Simulation summary

Sr3CaMn3TiO12 in Pma2, no. 28 was studied in r2SCAN+U, where its VB1–VB2 splitting in the spin channel of the VBM equals 0.00 eV.
Cu3Cr4(PO4)6 in P-1, no. 2 was studied in r2SCAN+U, where its VB1–VB2 splitting in the spin channel of the VBM equals 0.02 eV.
tetragonal RbCrF3 perovskite was studied in r2SCAN+U, where its VB1–VB2 splitting in the spin channel of the VBM equals 0.07 eV.
LiCuF5 in C2/c, no. 15 was studied in r2SCAN, where its VB1–VB2 splitting in the spin channel of the VBM equals 0.44 eV.
Within r2SCAN+U, Ba3Ti2VO8 in P-3m1, no. 164 is found to have a VB1–VB2 splitting in the spin channel of the VBM of 0.05 eV.
Within r2SCAN, BaNpF6 in Fm-3m is found to have a VB1–VB2 splitting in the spin channel of the VBM of 0.00 eV.
Within r2SCAN+U, CsMnPO3F3 in C2221, no. 20 is found to have a VB1–VB2 splitting in the spin channel of the VBM of 0.52 eV.
Ag(O2)F in Cmcm, no. 63 was studied in r2SCAN+rVV10, where its VB1–VB2 splitting in the spin channel of the VBM equals 0.00 eV.
KMgUCl6 in P-31c, no. 163 was studied in r2SCAN+U, where its VB1–VB2 splitting in the spin channel of the VBM equals 0.00 eV.
CsCa2Cr2H11 in I4/mmm was studied in r2SCAN, where its VB1–VB2 splitting in the spin channel of the VBM equals 0.00 eV.
CuCd2NpO6 in C2/m, no. 12 was studied in r2SCAN, where its VB1–VB2 splitting in the spin channel of the VBM equals 0.43 eV.
Ba2FeScO6 in Fm-3m was studied in r2SCAN+U, where its VB1–VB2 splitting in the spin channel of the VBM equals 0.00 eV.
Within r2SCAN+U+rVV10, In2GaCrCl6 in R-3, no. 148 is found to have a VB1–VB2 splitting in the spin channel of the VBM of 0.08 eV.
TlAc2CoO6 in P4mm was studied in r2SCAN+U, where its VB1–VB2 splitting in the spin channel of the VBM equals 0.60 eV.
La4Co3O9 in Pnma, no. 62 was studied in r2SCAN+U, where its VB1–VB2 splitting in the spin channel of the VBM equals 0.00 eV.
Within r2SCAN, BaNpTcO6 in P312, no. 149 is found to have a VB1–VB2 splitting in the spin channel of the VBM of 0.00 eV.
Within r2SCAN+U, Ni2SiO4 in Fd-3m, no. 227 is found to have a VB1–VB2 splitting in the spin channel of the VBM of 0.20 eV.
Ba2CaCo2O6 in R-3m, no. 166 was studied in r2SCAN+U, where its VB1–VB2 splitting in the spin channel of the VBM equals 0.00 eV.
Sr2MnN3 in P-1 was studied in r2SCAN, where its VB1–VB2 splitting in the spin channel of the VBM equals 0.87 eV.
RbMnAsO in Pmc21, no. 26 was studied in r2SCAN, where its VB1–VB2 splitting in the spin channel of the VBM equals 0.07 eV.
Ca2VWO6 in P21/c, no. 14 was studied in r2SCAN+U, where its VB1–VB2 splitting in the spin channel of the VBM equals 0.01 eV.
Within r2SCAN+rVV10, CaMnTe2 in P-3m1, no. 164 is found to have a VB1–VB2 splitting in the spin channel of the VBM of 0.17 eV.
GdPS4 in I41/acd, no. 142 was studied in r2SCAN, where its VB1–VB2 splitting in the spin channel of the VBM equals 0.00 eV.
Within r2SCAN+rVV10, TlCuSbBr6 in C2, no. 5 is found to have a VB1–VB2 splitting in the spin channel of the VBM of 0.02 eV.